DFT results

half-Heusler LiMgBi (F-43m)
functional: DFT-r2SCAN
mean atomic volume: 25.9 Å3/atom

Ca2SbCl (R-3m)
functional: r²SCAN+rVV10
mean atomic volume: 29.4 Å3/atom